Calculated properties

dissociative electron attachment to gas-phase CFI yielding CF⁻ + I by PBE0-D3(BJ)//ωB97X-D3(BJ) (remark: not checked against measurements) -> thermochemical threshold energy at 0 K 1.45 eV
pseudomorphic Mo on Zn(0001) by r2SCAN+rVV10 (remark: this method missed its lab check on wetting) -> energy per atom to add monolayer 1 from the unstrained bulk metal (negative if it wets) 1.46 eV, energy per atom to add monolayer 2 from the unstrained bulk metal 0.64 eV, energy per atom to add monolayer 3 from the unstrained bulk metal 0.67 eV, change in surface energy from the first monolayer, against the bulk metal 4.00 J/m², binding energy per atom of the first monolayer against free atoms (positive if bound) 4.53 eV, energy per atom to bury the first monolayer under the substrate's top layer -0.56 eV
zinc(II) oxide (ZnO), Pt$_{\mathrm{Zn}}$ center, charge +1, spin 1/2, about Cs symmetry, nucleus: O with 4 Zn at 1.97 to 1.98 Å, 5.2 Å from the atom with the most spin, mean of 2 alike by PBEsol on HSE06 geometries -> quadrupole coupling eQVzz/h of ¹⁷O 0.20 MHz, net spin on the atom (in its Voronoi cell) 0.012 electrons
one Al atom filling a single Co vacancy 0.9 Å beneath the Co/Si-terminated (100) facet of CoSi, optimized geometry has Al off its nominal site by RPBE on rescaled rev-vdW-DF2 geometries (remark: the same calculation in rev-vdW-DF2 missed its lab check on pure metals) -> segregation energy (from the like site 4.3 Å deep, negative if this site is favored) -0.80 eV
the gas-phase dissociation AlHCl⁺ → AlCl + H⁺ by ωB97M-V//ωB97X-D3(BJ) (remark: not checked against measurements) -> dissociation energy at 0 K 7.47 eV
otherwise clean Si(001)-2×1 with in-plane strain ε∥ = +1.5%, reaction Cl* + H* → HCl(g) (recombinative desorption) at neighbouring atoms of two dimers in one row (Si-Cl and Si-H), 2.44 nm² simulation cell by r2SCAN+rVV10 (remark: not checked against measurements) -> reaction energy (to the separated products) 2.87 eV
rutile GeO2 (P42/mnm), Si on Ge's site, neutral, averaged over directions by r2SCAN + T-matrix and Boltzmann transport (remark: this method missed its lab check) -> threshold defect concentration (lowering the lattice thermal conductivity at 300 K by 10%) 1.5e+20 cm⁻³
gas-phase reaction InFBr⁻ → InBr + F⁻ by ωB97M-V//ωB97X-D3(BJ) (remark: not checked against measurements) -> dissociation energy at 0 K 2.69 eV
bixbyite In2O3 (Ia-3), interstitial Al, charge +3, no free-carrier scattering by r2SCAN + T-matrix and Boltzmann transport (remark: this method missed its lab check on dopants that give free carriers; the defect's scattering is probably a little low; rough, as it's largely extrapolated to long waves) -> lattice thermal conductivity at 300 K (1e21 defects/cm³) 4.44 W/(m K)
titanium mononitride (TiN), Li$_{\mathrm{Ti}}$ center by DFT (PBEsol) (remark: not checked against measurements) -> change in formation energy at a hydrostatic volume change of -1.5% -60 meV, change in formation energy at a hydrostatic volume change of +1.5% 52 meV, change in formation energy at -2% biaxial strain in the (001) plane -161 meV, change in formation energy at +2% biaxial strain in the (001) plane 86 meV, change in formation energy at -1% strain under uniaxial stress along [100] -28 meV, change in formation energy at +1% strain under uniaxial stress along [100] 21 meV
the gas-phase dissociative electron attachment e⁻ + BH(NHMe)2 → B(NHMe)2 + H⁻ by B2GP-PLYP-D3(BJ)//ωB97X-D3(BJ) (remark: not checked against measurements) -> thermochemical threshold energy at 0 K 4.00 eV
hexagonal boron nitride, V$_{\mathrm{N}}$–H$_{\mathrm{i}}$, at the measured lattice, charge -1, spin 1/2, about Cs symmetry, nucleus: B with 1 H at 1.17 Å and 2 N at 1.43 Å, 2.64 Å from the atom with the most spin by r2SCAN on HSE06 geometries (remark: in a test radical the isotropic part was over 25% off the all-electron value) -> isotropic ¹¹B hyperfine coupling a 28.0 MHz, axial ¹¹B hyperfine coupling b (A∥ = a + 2b) 2.69 MHz